clean α-Al₂O₃(0001), reaction AlCl3(py)* + 3 H* (on O) → Al vacancy holding 3 H + AlCl3(py)(g) (py = pyridine) at a top Al atom (originally bonded to 3 O), A = 1.37 nm² per surface cell
functional: RPBE//r2SCAN+rVV10
remark: not checked against measurements; a state may be metastable
energy to desorb the etch product: 1.04 eV

fluorinated anatase TiO₂(101), with 10.3 F per nm², reaction Ti(HCOO)2* + 2 F* → Ti vacancy + TiF2(HCOO)2(g) at a top Ti atom (originally bonded to 4 O and 2 F), A = 1.16 nm² per surface cell
functional: HSE06-D3(BJ)//r2SCAN+rVV10
remark: not checked against measurements
energy to desorb the etch product: 3.54 eV

amorphous-phase AlF₃, reaction Al(NH3)2* + 3 F* → Al vacancy + AlF3(NH3)2(g) at a top Al atom (originally bonded to 5 F), A = 1.39 nm² per surface cell
functional: r2SCAN+rVV10
remark: not checked against measurements; one site of one small amorphous model
energy to desorb the etch product: 4.02 eV

MnCl₂(101̄4) slab, reaction Mn(PEt3)2* + 2 Cl* → Mn vacancy + MnCl2(PEt3)2(g) at a top Mn atom (originally bonded to 5 Cl), A = 1.58 nm² per surface cell
functional: ωB97M-V//r2SCAN+rVV10
remark: not checked against measurements; a state may be metastable
energy to desorb the etch product: 2.62 eV

ZnF₂(110) slab, reaction Zn(OH)2* → Zn vacancy + Zn(OH)2(g) at a top Zn atom (originally bonded to 5 F), A = 1.65 nm² per surface cell
functional: ωB97M-V//r2SCAN+rVV10
remark: not checked against measurements
energy to desorb the etch product: 4.31 eV

NiF₂(110) slab, reaction Ni(Me2amd)2* → Ni vacancy + Ni(Me2amd)2(g) (Me2amd = N,N'-dimethylacetamidinate) at a top Ni atom (originally bonded to 5 F), A = 1.20 nm² per surface cell
functional: HSE06-D3(BJ)//r2SCAN+rVV10
remark: not checked against measurements; crowded by its periodic images
energy to desorb the etch product: 3.99 eV

β-phase PbF₂(111), reaction Pb(PMe3)* + 2 F* → Pb vacancy + PbF2(PMe3)(g) at a top Pb atom (originally bonded to 7 F), A = 1.35 nm² per surface cell
functional: rev-vdW-DF2//r2SCAN+rVV10
remark: not checked against measurements; the vacancy's form may be peculiar to r2SCAN+rVV10
energy to desorb the etch product: 3.06 eV

amorphous HfOF2, reaction Hf(HCOO)2* + 2 F* → Hf vacancy + HfF2(HCOO)2(g) at a top Hf atom (originally bonded to 6 F), 1.39 nm² cell
functional: ωB97M-V//r2SCAN+rVV10
remark: not checked against measurements; a state may be metastable; one site of one small amorphous model
energy to desorb the etch product: 4.16 eV

δ-ZnCl2(100), reaction Zn(SMe2)2* + 2 Cl* → Zn vacancy + ZnCl2(SMe2)2(g) at a top Zn atom (originally bonded to 4 Cl), 1.82 nm² cell
functional: ωB97M-V//r2SCAN+rVV10
remark: not checked against measurements; a state may be metastable
energy to desorb the etch product: 1.96 eV

unpassivated MgO(100) surface, reaction MgCl2(THF)2* + 2 H* (on O) → Mg vacancy holding 2 H + MgCl2(THF)2(g) at a top Mg atom (originally bonded to 5 O), A = 1.41 nm² per surface cell
functional: HSE06-D3(BJ)//r2SCAN+rVV10
remark: not checked against measurements; a state may be metastable
energy to desorb the etch product: 2.90 eV

β-ZrF4(100) with one added ZrF4 unit, reaction Zr(CH3COO)2* + 2 F* → ZrF2(CH3COO)2(g) at the added Zr atom (originally bonded to 6 F), 1.54 nm² cell
functional: r2SCAN+rVV10
remark: not checked against measurements
energy to desorb the etch product: 3.17 eV

fluorinated monoclinic ZrO₂(1̄11) surface at a F coverage of 18.0 nm⁻², reaction Zr(NH3)2* + 4 F* → Zr vacancy + ZrF4(NH3)2(g) at a top Zr atom (originally bonded to 6 F; already out on the surface, 6.4 Å from its lattice site), reconstructed surface, 1.33 nm² cell
functional: ωB97M-V//r2SCAN+rVV10
remark: not checked against measurements; the last uptake includes an O atom's return to its site; the surface has many rebuilt forms, and lower ones may exist; the surface is metastable, as it has a lower form
energy to desorb the etch product: 3.65 eV